compound; system; method; remark; IAO-derived net atomic charge q(Si) in the ground state [e]
(001)Si/SiO2 structure (model no. 2); "Si atom (bonded to 1 H at 1.58 Å, 1 O at 1.63 Å and 2 Si at 2.34 to 2.37 Å; bonded to the added H; 2.4 Å into the Si from the interface) at interstitial H (charge +1; 1.9 Å into the Si from the interface) in a stack"; DFT-HSE06; one small model of the interface; 0.74